DFT-LDA gives a neutral Se vacancy (V_Se) (site 3 of 3) in Na2Nb2Se3S [P3m1] (32-site supercell, all Δμ = 0 relative to the elemental phases) (remark: doubtful: it includes the strain energy of another functional's geometry) an energy of formation of 4.08 eV.
r2SCAN+D3(BJ) predicts that a neutral Bi vacancy in Po2Bi2Se [R-3m] (35-atom cell, from the pure elements) has an energy of formation of 2.53 eV.
r2SCAN+rVV10 gives a neutral S vacancy (V_S) (next to 3 La and 3 Y) in La3Y5S8 [R-3m] (32-site supercell, all Δμ = 0 relative to the elemental phases) an energy of formation of 5.06 eV.
rVV10 gives a neutral Se vacancy (V_Se) (next to 1 Hf and 2 Ta) in Hf3TaS2Se6 [P2/m] (36-site supercell, all Δμ = 0 relative to the elemental phases) an energy of formation of 2.35 eV.